DFT results

MoCp(CO)2(NO) adsorbed on Mo(110) precovered with 11.4 O per nm², A = 1.75 nm² by RPBE//rev-vdW-DF2 (remark: the same calculation in rev-vdW-DF2 missed its lab check on clean surfaces; the layer rearranges into a higher form than its reference, and a lower one may exist; an adsorbed state may be short-lived; it may split as it lands; the layer has a lower arrangement that the search missed) → adsorption energy penalty vs. the clean surface (positive = weaker binding) 3.42 eV